We ran r²SCAN on orthorhombic Ca2 Ga1 (Pnma) and found that its plasma frequency is 1.80 eV, its Fermi velocity vF (rms) is 2.15 ×10⁵ m/s, its λ × ρ0 is 38.2 ×10⁻¹⁶ Ω m², its ħω_p,min is 1.39 eV, its largest principal value of ωp is 2.10 eV and its electrical resistivity times electron mean free path (ρ·λ) for transport along the best axis is 25.6 ×10⁻¹⁶ Ω m².
When hexagonal Ga1 Ni1 (P6/mmm) is calculated with r²SCAN, the zz component of the Ni electric-field-gradient tensor in its principal axis system is -3.18 ×10²¹ V/m², the EFG asymmetry parameter η at the Ni site is 0.73, the Ni quadrupolar coupling magnitude is 12.5 MHz and the highest Ni NQR frequency is 6.77 MHz.